Computed values

When Sn₃C₅ [#215] is calculated with PBE+D3(BJ) (remark: doubtful: it includes the strain energy of another functional's geometry), the formation energy per atom is 1.12 eV per atom.

When MgCdZn4S6 [R3m] is calculated with MACE-MPA-0 (machine-learned potential), the formation energy per atom is -0.87 eV per atom.

When SnTe [P63/mmc] is calculated with SevenNet-l3i5 (machine-learned potential) (remark: doubtful: it includes the strain energy of another functional's geometry), the formation energy per atom is -0.24 eV per atom. In the lab, SnTe (cubic, Fm-3m) shows a formation enthalpy of -61 kJ/mol.

When Pb₂BiNbO₆ [#123] is calculated with LAK (remark: doubtful: it includes the strain energy of another functional's geometry), the formation energy per atom is -1.68 eV per atom.

When ZrTiH₂ [#47] is calculated with PBEsol, the formation energy per atom is -0.51 eV per atom.

We ran PET-OMat-S (machine-learned potential) on FeCoPtNi [Pmmm] and found that its formation energy per atom is -0.15 eV per atom.

We ran r²SCAN on Cr₂CGe MAX phase [#194] and found that its formation energy per atom is 0.06 eV per atom.

We ran PBE on AuAg2Sn2 [Aea2] (remark: doubtful: it includes the strain energy of another functional's geometry) and found that its formation energy per atom is 0.11 eV per atom.

We ran PET-OMat-S (machine-learned potential) on CuCrTe₂ [#164] and found that its formation energy per atom is -0.09 eV per atom.

When Ru₂PdNiSi₈ [#10] is calculated with SCAN (remark: doubtful: it includes the strain energy of another functional's geometry), the formation energy per atom is -0.32 eV per atom.

We ran SevenNet-0 (machine-learned potential) on indium oxide (In₂O₃) [#164] and found that its formation energy per atom is -1.47 eV per atom. In experiments on In2O3 (Ia-3), the formation enthalpy is -934.5 kJ/mol.

When Co₃PdGe₄ [#6] is calculated with PBE, the formation energy per atom is -0.18 eV per atom.

When In₃BP₂As₂ [#8] is calculated with PET-MAD-S 1.6 (machine-learned potential), the formation energy per atom is -0.13 eV per atom.

When Pt₃Zn₃Ga₂ [#25] is calculated with PBE, the formation energy per atom is -0.37 eV per atom.

When Fe₁₃Ge₃ [#221] is calculated with WC (remark: doubtful: it includes the strain energy of another functional's geometry), the formation energy per atom is -0.10 eV per atom.

When TaPbSe₂ [#187] is calculated with PBE, the formation energy per atom is -0.66 eV per atom.